DFT results

According to LDA on r²SCAN+rVV10 geometries, a freestanding (001)-oriented monoclinic HfO$_{2}$ (P21/c) thin film with a thickness of 6 cation layers (2×1 cell, bare, doped with 1 Al for Hf and 1 interstitial H per 53 Å² cell, dopants in the outermost cation layer) (remark: the same calculation in r2SCAN+rVV10 missed its lab check) has an Al segregation energy with respect to the middle of the slab (negative values favor segregation) of -2.268 eV per Al.
According to r²SCAN on r²SCAN+rVV10 geometries, a free-standing (100) slab of polar orthorhombic (Pca21) ZrO$_{2}$ with 6 cation layers (polar c axis, 1×2 surface cell (51 Å²), unpassivated, 2 Al_Zr + 1 V_O per cell, Al in the surface cation layer) (remark: the same calculation in r2SCAN+rVV10 missed its lab check; includes the doped film's leaving its phase with the dopants in the middle) has an Al segregation energy with respect to the middle of the slab (negative values favor segregation) of -0.558 eV per Al.